Simulation summary

At the Hartree-Fock level, c-Zr3N4 (biaxial ε∥ = -2%, (001) plane) shows a lowest optical-branch frequency at the BZ center (negative for an imaginary mode) of 113.9 cm-1.
At the DFT-PBEsol level, In3BO3 (P63/m) shows a lowest optical-branch frequency at the BZ center (negative for an imaginary mode) of 33.52 cm-1.
According to DFT-PBEsol, ZnIn2SnO6 (R3) (+2.4% strain applied along the [0001] axis) has a lowest optical-branch frequency at the BZ center (negative for an imaginary mode) of 101.7 cm-1.
At the rVV10 level, Sn2PbGeSe8 (P2/m) (sheared by +3% between the [100] and [010] axes) shows a lowest optical-branch frequency at the BZ center (negative for an imaginary mode) of -45.43 cm-1.
At the HSE12 level, BaMg4Ga2Si (P4/mmm) shows a lowest optical-branch frequency at the BZ center (negative for an imaginary mode) of 92.34 cm-1.
According to DFT-HSE06, FrCs2TaO4 (I-42m) has a lowest optical-branch frequency at the BZ center (negative for an imaginary mode) of -43.59 cm-1.
At the PET-MAD-S 1.6+D3(BJ) (machine-learned potential) level, FrGaO2 (I-42d) shows a lowest optical-branch frequency at the BZ center (negative for an imaginary mode) of -52.76 cm-1.
According to PET-MAD-S 1.6+D3(BJ) (machine-learned potential), CdBe6S7 (R3m) has a lowest optical-branch frequency at the BZ center (negative for an imaginary mode) of 43.26 cm-1.
At the DFT (LDA) level, In2SnS (I-42d) (biaxial ε∥ = +0.75%, (001) plane) shows a lowest optical-branch frequency at the BZ center (negative for an imaginary mode) of 38.48 cm-1.
At the HSEsol level, AgSn2 (Fm-3m) (biaxial ε∥ = -0.8%, (111) plane) shows a lowest optical-branch frequency at the BZ center (negative for an imaginary mode) of 87.83 cm-1.
At the DFT-HSE06 level, NbNi5 (P-62m) shows a lowest optical-branch frequency at the BZ center (negative for an imaginary mode) of 142.2 cm-1.
According to DFT-r2SCAN, Ta2Mn3Be (R-3m) has a lowest optical-branch frequency at the BZ center (negative for an imaginary mode) of 123.4 cm-1.
At the GAM level, CdHg4Se2Te3 (R3m) shows a lowest optical-branch frequency at the BZ center (negative for an imaginary mode) of 15.93 cm-1.
At the EAM (force field) level, TiPtAl2 (Fm-3m) shows a lowest optical-branch frequency at the BZ center (negative for an imaginary mode) of 119.4 cm-1.
At the PET-OMAD-S (machine-learned potential) level, RbLiMgS2 (I-4m2) shows a lowest optical-branch frequency at the BZ center (negative for an imaginary mode) of 61.98 cm-1, an average lattice thermal conductivity at 300 K of 2.178 W/(m K), a κ_lat ⊥ c at 300 K of 2.844 W/(m K), a κph ∥ c at 300 K of 0.845 W/(m K) and an isotopically pure lattice thermal conductivity κ_pure at 300 K, averaged over x, y and z of 2.235 W/(m K).
At the DFT-r2SCAN level, ZrIrCoAl (F-43m) shows a lowest optical-branch frequency at the BZ center (negative for an imaginary mode) of 167.5 cm-1.
At the DFT-r2SCAN level, Ca2ZnO2ClBr (I4mm) shows a lowest optical-branch frequency at the BZ center (negative for an imaginary mode) of 84.06 cm-1, an average high-frequency dielectric constant of 3.622, a directionally averaged long-wavelength refractive index of 1.903 and a birefringence (ne − no) of -0.002.
According to HISS, Fr2CdH4 (I4/mmm) (+1.8% shear strain between [001] and [110]) has a lowest optical-branch frequency at the BZ center (negative for an imaginary mode) of -205.0 cm-1.
At the DFT-PBEsol level, CoAlGe (P4/nmm) shows a lowest optical-branch frequency at the BZ center (negative for an imaginary mode) of 140.3 cm-1.
At the SevenNet-l3i5 (machine-learned potential) level, K2PBr5 (I4mm) shows a lowest optical-branch frequency at the BZ center (negative for an imaginary mode) of 12.19 cm-1.
According to MACE-MPA-0 (machine-learned potential), TiGe (P213) (in the unit cell of CrGe) has a lowest optical-branch frequency at the BZ center (negative for an imaginary mode) of 113.4 cm-1.
At the DFT-PBEsol level, KAgSe (P4/nmm) shows a lowest optical-branch frequency at the BZ center (negative for an imaginary mode) of 43.40 cm-1.
According to DFT (LDA), Cs2HgBr (Cmcm) has a lowest optical-branch frequency at the BZ center (negative for an imaginary mode) of 14.12 cm-1.
At the DFT-PBEsol level, NiPt2 (I4/mmm) shows a lowest optical-branch frequency at the BZ center (negative for an imaginary mode) of 101.7 cm-1.